Simulation summary

rutile hafnium dioxide in P42/mnm by DFT (PBEsol) => density 9.397 g/cm³, mean distance to the nearest neighbour 2.079 Å, lattice constant a 4.818 Å, lattice constant c 3.204 Å, mean distance from the Hf site to its 6 nearest neighbours 2.080 Å [experiment: HfO2 (phase not stated): density 10.108 g/cm³ (X-ray diffraction)]